Computed values

1. KScSe₂ (R-3m): mBEEF ΔH_f -1.80 eV/atom
2. InAl₃N₄ (P3m1), under biaxial strain of +2.4% in the (0001) plane, other dimensions fixed: r2SCAN computed band gap E_g 1.86 eV
3. NaAcPb₂SeS₃ (Immm): PBEsol longitudinal acoustic velocity (polycrystalline average) 3.658 km/s, polycrystalline transverse sound velocity 2.007 km/s, Debye temperature derived from elastic moduli 222.7 K
4. V5Ru (Cmmm): SG4 mean density of states in a window of roughly ±0.2 eV centred on E_F 0.977 states/eV per atom